According to r2SCAN+U, the (100) surface of MoF3 in Pm-3m has an ionization potential of 6.94 eV.
According to DFT-r2SCAN, the (011̄8) surface of rhombohedral Ca1 Mg1 N4 Zr2 in R3̄m, rhombohedral has an ionization potential of 3.81 eV.
According to DFT-r2SCAN, the (010) surface of orthorhombic Ag1 N1 Se1 Zr1 in Pmn2₁, orthorhombic has an ionization potential of 4.68 eV.
According to DFT-r2SCAN, the (011̄2) surface of rhombohedral S6 Sn2 V3 in R3̄, rhombohedral has an ionization potential of 5.03 eV.